Simulation summary

- rock-salt HfN [Fm-3m]: GGA-PBE E_f -1.7 eV atom⁻¹ [expt.: formation enthalpy -368.84 kJ/mol (298 K)]
- tungsten diarsenide (WAs2) [I4/mmm]: GGA-PBE (remark: doubtful: it includes the strain energy of another functional's geometry) E_f 0.2 eV atom⁻¹